Task: estimate the HSE06 result for the C<sub>Al</sub>–V<sub>Al</sub> complex in alpha-alumina (charge +2, spin 2, about C1 symmetry, nucleus: Al with 6 O at 1.82 to 2.05 Å, 1.89 Å from the atom with the most spin) (remark: the ground state is unsure).
Answer: aluminum-27 nuclear quadrupole coupling eQV_zz/h -4.55 MHz, nuclear quadrupole coupling asymmetry η 0.15, net unpaired spin inside the atomic Voronoi polyhedron -0.008 electrons, local s-channel spin population (PAW-sphere projection) -0.003 electrons, p-orbital spin population in the atom's PAW sphere -0.005 electrons and d-projected spin magnetization within the atom's PAW sphere -0.001 electrons

Task: estimate the PBEsol on HSE06 geometries result for a Cl<sub>N</sub> center in wurtzite aluminum nitride [P6<sub>3</sub>mc, No. 186] (charge -1, spin 1/2, about Cs symmetry, nucleus: Al with 4 N at 1.87 to 1.90 Å, 5.22 Å from the atom with the most spin, mean of 2 alike) (remark: the sign means little, as η is near 1).
Answer: aluminum-27 nuclear quadrupole coupling eQV_zz/h -2.32 MHz

Q: What does DD-PBE0 on HSE06 geometries give for the Al<sub>Zn</sub>–V<sub>Zn</sub> complex in wurtzite zinc oxide (charge +1, spin 1, about Cs symmetry, nucleus: Al with 4 O at 1.73 to 1.81 Å, part of the defect, 4.8 Å from the atom with the most spin)?
A: The aluminum-27 nuclear quadrupole coupling eQV_zz/h is -5.70 MHz and the net unpaired spin inside the atomic Voronoi polyhedron is 0.000 electrons.

Q: What does HSE06 give for an Al<sub>Hf</sub> center in ferroelectric orthorhombic hafnium oxide (charge 0, spin 1/2, about C1 symmetry, nucleus: Al with 6 O at 1.91 to 2.01 Å, part of the defect, 1.97 Å from the atom with the most spin) (remark: a lower, rearranged state exists; the electron may be partly the host's own)?
A: The aluminum-27 nuclear quadrupole coupling eQV_zz/h is 3.19 MHz, the nuclear quadrupole coupling asymmetry η is 0.65, the net unpaired spin inside the atomic Voronoi polyhedron is -0.009 electrons, the local s-channel spin population (PAW-sphere projection) is -0.003 electrons, the p-orbital spin population in the atom's PAW sphere is -0.004 electrons and the d-projected spin magnetization within the atom's PAW sphere is -0.001 electrons.